Crystal  Symmetry  System  Method  Remark  Result
orthorhombic Pt2Nb  Immm, orthorhombic  (110) facet, 11.4 Å thin film  DFT-HSE06  -  density of electronic states g(E) within roughly 0.2 eV on either side of the Fermi level 0.509 states/eV per atom
monoclinic Ba2Ge2As3P  C2, monoclinic  -  DFT-PBEsol  -  formation energy -0.6 eV/atom
NaO2Cl  C2/c  (100) surface, 8.7 Å film  DFT-PBEsol  -  CBM depth below vacuum 2.5 eV
Sc10As3Se3  P-62m  neutral Se vacancy, 32-atom cell  DFT-r2SCAN  -  density of electronic states g(E) within roughly 0.4 eV on either side of the Fermi level 0.786 states/eV per atom
rock salt indium(III) arsenide  -  gold at the indium position, 1 in every 27 substituted  optB88-vdW  doubtful: it includes the strain energy of another functional's geometry  substitution energy 0.6 eV
orthorhombic Bi2Ti  Fddd, orthorhombic  -  mTASK  -  density of electronic states g(E) within roughly 0.4 eV on either side of the Fermi level 0.445 states/eV per atom
trigonal Ti2N (dititanium nitride)  P-3m1, trigonal  -  DFT-r2SCAN  -  lattice constant a 2.992 angstrom; cell length c 4.779 angstrom
tetragonal Zn3BeTe4  I-42m, tetragonal  (100) facet, 8.9 Å thin film  r2SCAN+D3(BJ)  -  ionization potential (IP) 5.6 eV
orthorhombic ZnRu6V5  Cmmm, orthorhombic  (010) facet, 18.9 Å thin film  DFT-PBEsol  -  workfunction 4.9 eV
orthorhombic Al4In3N7  Imm2, orthorhombic  phosphorus at the nitrogen position (next to 3 Al and 1 In), 1 in every 14 substituted  DFT-HSE06  -  calculated largest energy gap near the Fermi level 1.683 eV; calculated HOMO-LUMO energy gap ΔE_HL 1.683 eV
monoclinic WCrN2  Cm, monoclinic  -  PBEsol+DMFT  -  largest persistent d-electron local moment in the paramagnet 2.363 μ_B; maximum equal-time d-shell moment 2.800 μ_B
orthorhombic RuCuNiPt  Imm2, orthorhombic  -  DFT-HSE06  -  ω_max(Γ) of the simulation cell 250.9 cm^-1
orthorhombic Ni5Si  Cmmm, orthorhombic  (010) facet, 5.1 Å thin film  DFT-r2SCAN  -  workfunction 4.9 eV
orthorhombic TlCs2Sb  Imm2, orthorhombic  (100) facet, 11.5 Å thin film  DFT-HSE06  -  ionization potential (IP) 2.2 eV
monoclinic Sc4NS  C2/m, monoclinic  (010) facet, 8.4 Å thin film  BEEF-vdW  -  density of electronic states g(E) within roughly 0.2 eV on either side of the Fermi level 1.048 states/eV per atom
YOs2Si2  I4/mmm  neutral Os-on-Si antisite, 25-atom cell, from the pure elements  DFT-HSE06  doubtful: it includes the strain energy of another functional's geometry  energy of formation 2.9 eV